DFT results

GaCaSiH [P3m1], +1.5% biaxial strain parallel to (0001)
functional: DFT-PBEsol
remark: doubtful
⟨σ∥⟩ (tension positive): 2.551 GPa